{"formula": "MgF2 (bulk)", "sg": "P42/mnm", "case": "etch reaction MgF2(s) + HI(g) → MgFI(g) + HF(g)", "xc": "r2SCAN+rVV10", "overall reaction energy per atom removed [eV]": 4.08}
{"formula": "AcOOH-mediated oxidation of the silicon model compound Si(OH)F2–SiH3 at its Si–Si bond in water", "case": "3 further explicit waters, etchant at 1 mol/L, multistep oxidation", "xc": "ωB97M-V/SMD//B3LYP-D4", "remark": "this method missed its lab check; the change with temperature is unreliable", "Gibbs energy barrier at 80 °C (largest rise from the reactants or any minimum reached first) [kJ/mol]": 65.9, "log10 of the Eyring rate per bond in s⁻¹ (80 °C, 1 mol/L of etchant)": 3.1}
{"formula": "Si(100)-2×1:H, with a single H on every dimer atom", "case": "reaction Si-H* + MoCl5 → Si-Cl* + MoHCl4, 1.18 nm² cell, gas at 10 Pa", "xc": "transition-state theory on r2SCAN+rVV10", "remark": "this method missed its lab check on sticking probabilities", "Arrhenius activation energy of the reaction from the adsorbed state (250 °C) [eV]": 0.68, "log10 of the prefactor of the reaction from the adsorbed state in s⁻¹ (250 °C)": 12.0, "log10 of the rate constant of the reaction from the adsorbed state in s⁻¹ (250 °C)": 5.5, "log10 of the reverse rate constant in s⁻¹ (250 °C)": 7.3, "log10 of the reaction probability per collision (250 °C)": -4.9}
{"formula": "gas-phase dissociation SbEtCl2⁺ → SbCl2 + C2H5⁺", "xc": "ωB97M-V//ωB97X-D3(BJ)", "remark": "not checked against measurements", "dissociation energy at 0 K [eV]": 1.33}
{"formula": "polar orthorhombic (Pca21) ZrO2 with Sc on 6.25% of the cation sites and compensating vacancies on 1.56% of the O sites", "case": "(111) film at +1% biaxial strain, one quasi-random Zr30Sc2O63 cell", "xc": "HSE06 on r2SCAN+rVV10 geometries", "remark": "not checked against measurements", "calculated band gap (counting any defect levels) [eV]": 4.95}
{"formula": "dissociative attachment process e + RuCl(CO) → Cl + Ru(CO)⁻ in the gas phase", "xc": "CCSD(T)//ωB97X-D3(BJ)", "remark": "not checked against measurements; a ground state's spin is unsure; spin-contaminated", "thermochemical threshold energy at 0 K [eV]": 2.30}
{"formula": "the gas-phase reaction Ru(dmpd)2 → Ru(CH3C(CH2)CHC(CH2)CH2) + CH3C(CH2)CH2C(CH2)CH3", "case": "dmpd: 2,4-dimethylpentadienyl", "xc": "CCSD(T)//PBE0-D3(BJ)", "remark": "not checked against measurements", "reaction enthalpy at 298 K [kJ/mol]": 428.1}
{"formula": "β-Si3N4", "case": "Si-site vanadium, net spin 2 μB at charge -1 and 3 μB at charge -2", "xc": "DD-r2SCAN", "remark": "such barriers missed their lab check, and real ones can be far lower", "classical capture barrier from the configuration-coordinate curves (electron capture at charge -1) [eV]": 0.14, "Marcus capture barrier (electron capture at charge -1) [eV]": 0.11}
{"formula": "gas-phase reaction Rh(acac)3 + H2 → RhH(acac)2 + Hacac", "case": "acac: acetylacetonato", "xc": "ωB97M(2)//PBE0-D3(BJ)", "remark": "not checked against measurements; oxidative addition wasn't searched", "activation enthalpy at 298 K (one step, from separated reactants) [kJ/mol]": 166.5}
{"formula": "wurtzite AlN", "sg": "P63mc", "case": "Ca on Al's site, charge -1", "xc": "HSE06 (partly with r2SCAN force constants) + T-matrix", "remark": "not checked against measurements; the defect's scattering is probably a little low; a weak resonance can come from the cell's size", "resonant phonon-scattering frequency [THz]": 4.6}
{"formula": "gas-phase dissociative electron attachment e⁻ + ZnMeEt → ZnMe⁻ + C2H5", "xc": "CCSD(T)//ωB97X-D3(BJ)", "remark": "not checked against measurements", "thermochemical threshold energy at 0 K [eV]": 2.15}
{"formula": "the reaction CH3C(CH)N* + O* → CH3C(C)N* + OH* on Co(0001)", "xc": "harmonic transition-state theory on r2SCAN+rVV10//rev-vdW-DF2", "remark": "the same calculation in rev-vdW-DF2 missed its lab check on barriers", "log10 of the forward rate constant in s⁻¹ (200 °C, per site at unit coverages)": 0.9, "log10 of the forward rate constant in s⁻¹ (300 °C, per site at unit coverages)": 3.1, "log10 of the forward rate constant in s⁻¹ (400 °C, per site at unit coverages)": 4.6, "log10 of the backward rate constant in s⁻¹ (300 °C, per site at unit coverages)": 6.5}
{"formula": "zircon (ZrSiO4)", "case": "H in an interstitial position, in its lowest form at each charge", "xc": "r2SCAN", "remark": "not checked against measurements", "relaxation volume (charge -1, Fermi level at the valence band top) [Å³]": 2.9, "relaxation volume (charge -1, Fermi level at the conduction band bottom) [Å³]": -1.6, "slope of the formation energy with tensile biaxial strain in the (001) plane (charge -1, Fermi level at the valence band top) [meV/%]": 25, "slope of the formation energy with tensile strain under uniaxial stress along [100] (charge -1, Fermi level at the valence band top, minimum over orientations) [meV/%]": -10, "slope of the formation energy with tensile strain under uniaxial stress along [100] (charge -1, Fermi level at the valence band top, maximum over orientations) [meV/%]": 33}
{"formula": "reduced-density amorphous InGaZnO4 (ρ = 4.75 g cm⁻³)", "case": "Ga atom (bonded to 4 O; 3.43 Å from the defect) at interstitial H (charge -1; as a hydroxyl; nearest metals Ga at 2.5 Å, Zn at 2.7 Å, In at 2.8 Å, In at 3.1 Å and In at 3.1 Å)", "xc": "LAK on r2SCAN geometries", "remark": "such values missed their lab check; a learned potential made the glass; metals trap two of the electrons, and in HSE06 such forms are almost never as stable as charge +1; includes a lasting rearrangement of the glass", "quadrupole coupling C_Q of ⁷¹Ga [MHz]": -23.2}
{"formula": "PH3 on hydroxylated β-Ga2O3(010) (5.8 terminal and 5.8 bridging OH per nm²)", "case": "coverage 0.73 per nm², intact", "xc": "rev-vdW-DF2//r2SCAN+rVV10", "remark": "not checked against measurements", "adsorption energy (negative if bound) [eV]": -0.35}
{"formula": "SiClF(ads) → SiF(ads) + Cl(ads) on NiSi(111) with mixed Ni/Si termination", "xc": "harmonic transition-state theory on optB88-vdW//rev-vdW-DF2", "remark": "the same calculation in rev-vdW-DF2 missed its lab check on barriers; no saddle, as the path falls straight to the products", "log10 of the forward rate constant in s⁻¹ (200 °C)": 9.2, "log10 of the forward rate constant in s⁻¹ (300 °C)": 9.8, "log10 of the forward rate constant in s⁻¹ (400 °C)": 10.1, "log10 of the backward rate constant in s⁻¹ (300 °C, per site at unit coverages)": 4.3}
{"formula": "clean tungsten (110) surface", "case": "reaction Si(nPr)(OMe)3 → C6H15O3Si* + H* (by C-H scission; Si(nPr)(OMe)3 = trimethoxy(propyl)silane), 1.13 nm² cell", "xc": "optB88-vdW//r2SCAN+rVV10", "remark": "r2SCAN+rVV10 missed its lab check on barriers", "transition-state energy (relative to the separated reactants) [eV]": -1.44}
{"formula": "rock salt ZrN", "sg": "Fm-3m", "case": "vacancy-assisted diffusion of substitutional P on N sites, path: the lowest for long-range travel", "xc": "r2SCAN", "remark": "not checked against measurements", "lowest principal value of the saddle's elastic dipole less the ground state's orientation average (positive if it expands the crystal) [eV]": -12.9, "middle principal value of the saddle's elastic dipole less the ground state's orientation average (positive if it expands the crystal) [eV]": 1.9, "highest principal value of the saddle's elastic dipole less the ground state's orientation average (positive if it expands the crystal) [eV]": 29.5}
{"formula": "wurtzite AlN co-doped with 4.17% C and 4.17% O on the anion sublattice", "case": "stress-free, Al48C2N44O2 cell, single domain", "xc": "r2SCAN+rVV10", "remark": "not checked against measurements", "elastic constant C11 [GPa]": 398, "elastic constant C12 [GPa]": 139, "elastic constant C13 [GPa]": 107, "elastic constant C33 [GPa]": 365, "elastic constant C44 [GPa]": 120}
{"formula": "simple cubic Sb", "case": "r2SCAN structure", "xc": "r2SCAN + spin-orbit coupling", "remark": "without dispersion, so weakly bound layers or chains may lie too far apart; the lattice has imaginary phonons at 295 K in one or more functionals", "product ρλ of resistivity and mean free path (constant mean free path) [×10⁻¹⁶ Ω m²]": 7.45}
{"formula": "bare (001) face of TiSi2 in the C54 structure (Strukturbericht notation)", "case": "tricarbonyl(2,3-dimethylbutadiene)ruthenium adsorbed, 1.57 nm² cell", "xc": "transition-state theory on rev-vdW-DF2//r2SCAN+rVV10", "remark": "not checked against measurements; the slab has a lower form", "Arrhenius activation energy of molecular desorption (250 °C) [eV]": 2.92, "log10 of the rate constant of molecular desorption in s⁻¹ (150 °C)": -13.1, "log10 of the rate constant of molecular desorption in s⁻¹ (250 °C)": -6.4, "log10 of the rate constant of molecular desorption in s⁻¹ (350 °C)": -1.9, "log10 of the rate constant of molecular desorption in s⁻¹ (450 °C)": 1.3}
{"formula": "rhodium boride RhB", "sg": "P63/mmc", "xc": "r2SCAN", "remark": "not checked against measurements", "product ρλ of resistivity and mean free path (constant mean free path, along a) [×10⁻¹⁶ Ω m²]": 22.7, "product ρλ of resistivity and mean free path (constant mean free path, along c) [×10⁻¹⁶ Ω m²]": 13.1, "product ρλ of resistivity and mean free path (constant mean free path, averaged over directions) [×10⁻¹⁶ Ω m²]": 18.3}
{"formula": "amorphous phase of In-Ga-Zn-O with 5:1:6 cation stoichiometry", "case": "O atom (bonded to 2 In and 1 Ga; 3.36 Å from the defect) at interstitial H (charge +1; as a hydroxyl; nearest metals Zn at 2.5 Å, Zn at 2.6 Å, In at 2.6 Å, In at 2.6 Å and In at 2.8 Å)", "xc": "r2SCAN", "remark": "not checked against measurements; a learned potential made the glass; without the cell's charged background, about 0.2 eV higher per unit of positive charge; with the core hole its sign may differ", "initial-state O 1s binding-energy shift (relative to its element's mean in the defect-free film) [eV]": 0.24, "initial-state O 1s binding-energy shift (relative to the same atom without the defect) [eV]": -0.02}
{"formula": "breakup of the free negative ion AlCl(PH3)⁻ into Al(PH3) and Cl⁻ fragments", "xc": "ωB97M-V//ωB97X-D3(BJ)", "remark": "not checked against measurements", "dissociation energy at 0 K [eV]": 1.59}